Computed values

interstitial H near the interface of orthorhombic HfO2(100) on amorphous SiO2, 4.0 Å into the orthorhombic HfO2 from interface 2, bonded to 1 O at charge +1, bonded to 3 Hf at charge -2 by HSE (remark: one site in one model) -> net spin moment (charge state +1) 0.00 μB, length of the H atom's shortest bond, to O (charge state +1) 0.966 Å, intrinsic atomic orbital (IAO) charge of the H atom (charge state +1) 0.36 e
one H2 molecule on free-standing monolayer 1H-MoS2 with two neighbouring S vacancies in the upper face, dissociated and chemisorbed by RPBE-D3(0) on r2SCAN+rVV10 geometries (remark: one such state, which may not be the lowest) -> net spin moment 2 μB
B_Si + H near the HfO2/SiO2/Si0.75Ge0.25(001) interface, Si0.75Ge0.25 pseudomorphically strained to Si, 7.3 Å into the Si0.75Ge0.25 from interface 1, the upper (001) face of Si0.75Ge0.25 against SiO2 by HSE (remark: one site in one model; the passivant doesn't stay bonded at the defect) -> net spin moment (charge state -2) 0.00 μB
Si dangling bond (backed by three C) with N in place of the Si near the interface of nitrided SiO2 on the polar faces of 4H-SiC, 0.7 Å into the 4H-SiC from interface 1, the Si face, (0001), of 4H-SiC against nitrided SiO2 by HSE (remark: one site in one model) -> net spin moment (charge state -1) 1 μB, length of the N atom's shortest bond, to C (charge state -1) 1.512 Å, intrinsic atomic orbital (IAO) charge of the N atom (charge state -1) -0.34 e, largest Hirshfeld spin of one atom, on N (charge state -1) 0.53 μB
S-decorated O vacancy near the interface of amorphous HfO2 on amorphous In2O3, 0.0 Å into the amorphous HfO2 from interface 1 by HSE (remark: one site in one model; the defect moves or rebonds away from this site; its depth differs with its charge) -> net spin moment (charge state +4) 0.00 μB, length of the S atom's shortest bond, to O (charge state +4) 1.569 Å, intrinsic atomic orbital (IAO) charge of the S atom (charge state +4) 0.98 e
a regular Si-Si bond with added H and OH near the interface of SiO2 on Si(001), 0.2 Å into the amorphous SiO2 from interface 2 by HSE (remark: one site in one model; its depth differs with its charge) -> net spin moment (charge state 0) 0.00 μB
a Ga vacancy with added 3 H near the interface of Al2O3 on GaN(0001), 0.8 Å into the GaN from interface 1, the Ga face, (0001), of GaN against Al2O3 by HSE (remark: one site in one model; the defect moves or rebonds away from this site) -> net spin moment (charge state +4) 2 μB, largest Hirshfeld spin of one atom, on N (charge state +4) 1.20 μB
interstitial Sr in a-Si:H with 10 at.% H, charge +2, mean over cells' lowest sites by r²SCAN (remark: a learned potential made the glass) -> net spin moment 0.0 μB
As dangling bond (backed by two Ga and one Al) with added NH2 near the interface of Al2O3 on As-terminated GaAs(001), 1.0 Å into the GaAs from interface 2, the lower As-terminated (001) face of GaAs against Al2O3 by HSE (remark: one site in one model; the passivant also bonds to other atoms) -> net spin moment (charge state +1) 1 μB, largest Hirshfeld spin of one atom, on As (charge state +1) 0.62 μB
a Ga dangling bond (backed by two As and one O) with added O near the interface of Al2O3 on cation-terminated In0.5Ga0.5As(001), 0.4 Å into the In0.5Ga0.5As from interface 1, the upper cation-terminated (001) face of In0.5Ga0.5As against Al2O3 by HSE (remark: one site in one model; the passivant also bonds to other atoms) -> net spin moment (charge state 0) 1 μB, length of the O atom's shortest bond, to Al (charge state 0) 1.753 Å, intrinsic atomic orbital (IAO) charge of the O atom (charge state 0) -0.88 e, largest Hirshfeld spin of one atom, on As (charge state 0) 0.45 μB
Hf-site W near the a-HfO2/a-InGaZn4O7 interface, 0.6 Å into the amorphous HfO2 from interface 1, at a site bonded to 5 O by HSE (remark: one site in one model) -> net spin moment (charge state +2) 0.00 μB, length of the W atom's shortest bond, to O (charge state +2) 1.757 Å, intrinsic atomic orbital (IAO) charge of the W atom (charge state +2) 1.99 e
Si-site Zn near the a-SiO2/a-InGaZnO4 interface, 0.5 Å into the amorphous SiO2 from interface 2, at a site bonded to 4 O by HSE (remark: one site in one model) -> net spin moment (charge state -2) 0.00 μB, length of the Zn atom's shortest bond, to O (charge state -2) 1.869 Å, intrinsic atomic orbital (IAO) charge of the Zn atom (charge state -2) 1.52 e
atomic Co incorporated interstitially in silicon-rich a-SiN:H ([H] = 13 at.%), charge +1, mean over cells' lowest sites by r²SCAN (remark: the glass is a bond-switching model) -> net spin moment 1 μB
V_O defect in the interface region of HfO2 on GaAs(110), 4.2 Å into the amorphous HfO2 from interface 1, the upper (110) face of GaAs against HfO2, at a site bonded to 4 Hf by HSE (remark: one site in one model) -> net spin moment (charge state 0) 0.00 μB, shortest distance across the vacancy, Hf-Hf (charge state 0) 3.32 Å
a Si vacancy near the interface of HfO2/SiO2 on Si(110), 6.5 Å into the Si from interface 4, the lower (110) face of Si against SiO2, at a site bonded to 4 Si by HSE (remark: one site in one model) -> net spin moment (charge state -1) 1 μB, shortest distance across the vacancy, Si-Si (charge state -1) 2.71 Å, largest Hirshfeld spin of one atom, on Si (charge state -1) 0.27 μB
one N atom on free-standing monolayer h-BN with a divacancy, where it lands by rev-vdW-DF2 on r2SCAN+rVV10 geometries (remark: bonds of the sheet break open) -> net spin moment 1 μB, size of the largest atomic moment that opposes the main one (in its PAW sphere) 0.38 μB, size of the largest atomic moment (in its PAW sphere) 0.52 μB